First-principles data

r2SCAN meta-GGA gives BaYMn₄P₄ in No. 123 (remark: doubtful) a G_Hill of 67.24 GPa, a Hill-averaged Young's modulus of 165.4 GPa, an elastic stiffness c11 of 201.2 GPa, an elastic stiffness c12 of 92.23 GPa, an elastic stiffness c13 of 58.86 GPa and an elastic stiffness c33 of 130.7 GPa.

MEAM (force field) predicts that FeCo₇ in No. 65 has a G_Hill of 83.67 GPa, a Hill-averaged Young's modulus of 220.8 GPa, a relative total energy (Fm-3m phase taken as zero) of -0.47 meV/atom, a Poisson's ratio (Voigt–Reuss–Hill average) of 0.319, a longitudinal wave velocity of the polycrystalline aggregate of 6.024 km/s and a v_t (polycrystal) of 3.103 km/s.

PET-OMat-S (machine-learned potential) predicts that VRu in Imma has a G_Hill of 100.3 GPa, a Hill-averaged Young's modulus of 263.2 GPa, an energy per atom referenced to the CsCl-type structure of 7.46 meV/atom, a Poisson's ratio (Voigt–Reuss–Hill average) of 0.313, a longitudinal wave velocity of the polycrystalline aggregate of 6.285 km/s and a v_t (polycrystal) of 3.282 km/s.

SevenNet-0+D3(BJ) (machine-learned potential) predicts that CS2 in P42/mnm (at 4 GPa) (remark: doubtful: it relaxed to a cell whose proportions differ from the given one's by over 8%) has a G_Hill of 5.67 GPa, a Hill-averaged Young's modulus of 16.02 GPa, an elastic stiffness c11 of 39.03 GPa, an elastic stiffness c12 of 29.63 GPa, an elastic stiffness c13 of 27.30 GPa and an elastic stiffness c33 of 32.53 GPa.

PET-MAD-S 1.6 (machine-learned potential) gives LaTlInSbSe₄ in No. 10 a G_Hill of 18.30 GPa, a Hill-averaged Young's modulus of 47.22 GPa, a Poisson's ratio (Voigt–Reuss–Hill average) of 0.290, a longitudinal wave velocity of the polycrystalline aggregate of 3.182 km/s, a v_t (polycrystal) of 1.729 km/s and a Debye temperature from elastic constants of 184.1 K.

MACE-MPA-0 (machine-learned potential) gives Ta₃Cd₂ in No. 139 (remark: doubtful: it relaxed to a cell whose proportions differ from the given one's by over 8%) a G_Hill of 29.20 GPa, a Hill-averaged Young's modulus of 79.64 GPa, an elastic stiffness c11 of 147.5 GPa, an elastic stiffness c12 of 103.7 GPa, an elastic stiffness c13 of 94.67 GPa and an elastic stiffness c33 of 88.47 GPa.

r2SCAN meta-GGA predicts that FeIr₂Ga in No. 225 (pressure: 6 GPa) (remark: doubtful) has a G_Hill of 87.96 GPa, a Hill-averaged Young's modulus of 238.9 GPa, an elastic stiffness c11 of 338.4 GPa, a Poisson's ratio (Voigt–Reuss–Hill average) of 0.358, a longitudinal wave velocity of the polycrystalline aggregate of 5.021 km/s and a v_t (polycrystal) of 2.360 km/s.

PET-MAD-S 1.6 (machine-learned potential) predicts that MgPd₅Al₂ in No. 139 has a G_Hill of 53.43 GPa, a Hill-averaged Young's modulus of 140.1 GPa, an elastic stiffness c11 of 192.8 GPa, an elastic stiffness c12 of 84.88 GPa, an elastic stiffness c13 of 103.0 GPa and an elastic stiffness c33 of 149.3 GPa.

PET-MAD-S 1.6 (machine-learned potential) predicts that Li₂Ba₂SbBi in No. 187 has a G_Hill of 22.32 GPa, a Hill-averaged Young's modulus of 52.84 GPa, an elastic stiffness c11 of 62.07 GPa, an elastic stiffness c12 of 10.33 GPa, an elastic stiffness c13 of 16.53 GPa and an elastic stiffness c33 of 41.93 GPa.

SevenNet-l3i5 (machine-learned potential) gives Ge₂OF₂ in No. 137 (remark: doubtful: it relaxed to a cell whose proportions differ from the given one's by over 8%) a G_Hill of 9.37 GPa, a Hill-averaged Young's modulus of 23.87 GPa, an elastic stiffness c11 of 47.61 GPa, an elastic stiffness c12 of 11.52 GPa, an elastic stiffness c13 of 5.68 GPa and an elastic stiffness c33 of 25.84 GPa.

MACE-MPA-0 (machine-learned potential) gives Mn₆CAs₂ in No. 162 (pressure: 10 GPa) a G_Hill of 59.14 GPa, a Hill-averaged Young's modulus of 161.8 GPa, an elastic stiffness c11 of 297.3 GPa, an elastic stiffness c12 of 169.9 GPa, an elastic stiffness c13 of 140.4 GPa and an elastic stiffness c33 of 349.5 GPa.

DFT (PBEsol) predicts that Zr₅Si₂C₃ in No. 166 (at the lattice parameters of Zr₅Ga₂C₃) has a G_Hill of 101.8 GPa, a Hill-averaged Young's modulus of 245.4 GPa, an elastic stiffness c11 of 278.3 GPa, an elastic stiffness c12 of 66.34 GPa, an elastic stiffness c13 of 79.65 GPa and an elastic stiffness c33 of 244.4 GPa.

PET-OMAD-S (machine-learned potential) gives Al₄NPAs₂ in No. 156 a G_Hill of 28.46 GPa, a Hill-averaged Young's modulus of 76.96 GPa, an elastic stiffness c11 of 114.6 GPa, an elastic stiffness c12 of 80.74 GPa, an elastic stiffness c13 of 55.00 GPa and an elastic stiffness c33 of 173.3 GPa.

PET-OMat-S (machine-learned potential) predicts that V₂WCr₂ in No. 166 has a G_Hill of 71.23 GPa, a Hill-averaged Young's modulus of 193.1 GPa, an elastic stiffness c11 of 312.9 GPa, an elastic stiffness c12 of 166.2 GPa, an elastic stiffness c13 of 185.8 GPa and an elastic stiffness c33 of 296.4 GPa.

PET-OMat-S (machine-learned potential) gives W₃Nb in No. 63 a G_Hill of 104.1 GPa, a Hill-averaged Young's modulus of 275.9 GPa, a Poisson's ratio (Voigt–Reuss–Hill average) of 0.325, a longitudinal wave velocity of the polycrystalline aggregate of 4.994 km/s, a v_t (polycrystal) of 2.543 km/s and a Debye temperature from elastic constants of 332.5 K.

PET-OMat-S (machine-learned potential) gives Ru2CoNi2Al3 in R3m a G_Hill of 71.88 GPa, a Hill-averaged Young's modulus of 190.5 GPa, an elastic stiffness c11 of 313.1 GPa, an elastic stiffness c12 of 131.1 GPa, an elastic stiffness c13 of 103.2 GPa and an elastic stiffness c33 of 335.2 GPa.